Computed values

- monoclinic Zr₄NiIrGe₂Si₂ (Cm, monoclinic): HSE V/N 17 Å³/atom